According to CAM-B3LYP, AuLi2H5 [I4mm] has a calculated smallest direct gap of 5.877 eV.
According to PBEsol+D3(BJ), BeBa2N2 [I4/mmm] (-1.5% [100] uniaxial strain) has a calculated smallest direct gap of 0.693 eV.